Simulation summary

alpha-phase Al2O3 with a clean exposed (0001) plane, ordered monolayer of the alcohol C18H38O (R-OH → RO* + H*, R = octadecyl, H* on a surface anion), coverage 5.11 molecules nm⁻², 1 per surface cell; optB88-vdW on rev-vdW-DF2 geometries (remark: this kind of calculation missed its lab check; such changes were mostly too negative); Φ_coated − Φ_uncoated (step in E_vac at zero band bending): 0.92 eV
bare Cu(100) substrate, ordered monolayer of the sulfonic acid C12H26O3S (R-SO3H → RSO3* + ½ H2, R = dodecyl), coverage 5.26 molecules nm⁻², 2 per surface cell; optB88-vdW on rev-vdW-DF2 geometries (remark: this kind of calculation missed its lab check; such changes were mostly too negative; noisy by about 0.05 eV); ΔWF upon coating: -1.39 eV
clean (-111) surface of monoclinic HfO2, ordered monolayer of the phosphonic acid C4H11O3P (R-PO(OH)2 → RPO3H* + H*, R = butyl, H* on a surface anion), coverage 2.29 molecules nm⁻², 1 per surface cell; optB88-vdW on rev-vdW-DF2 geometries (remark: this kind of calculation missed its lab check; such changes were mostly too negative; protons moved, so the layer isn't quite the equation's product); Φ_coated − Φ_uncoated (step in E_vac at zero band bending): -1.36 eV